When a sheet of NiTiO2Br2 is calculated with DFT (PBE) (remark: doubtful), the EA is 5.80 eV. We ran DFT (PBEsol) on a sheet of GeInSbTe4 (remark: doubtful) and found that its EA is 4.86 eV. When a sheet of tungsten disulfide (uniaxial Δa/a0 = +1%, with a the shortest lattice vector) is calculated with optB88-vdW, the EA is 4.23 eV. When a sheet of chromium(III) chloride is calculated with DFT (PBEsol), the EA is 4.75 eV. When a sheet of AgBiPCl is calculated with DFT (r2SCAN) (remark: doubtful), the EA is 3.46 eV. We ran DFT (PBE) on a sheet of MgO and found that its EA is 1.41 eV. When a sheet of SnGeS4 is calculated with DFT (PBE), the EA is 5.58 eV. When a sheet of WSSe (biaxial strain ε∥ = -1%) is calculated with DFT (PBEsol) (remark: doubtful), the EA is 4.02 eV.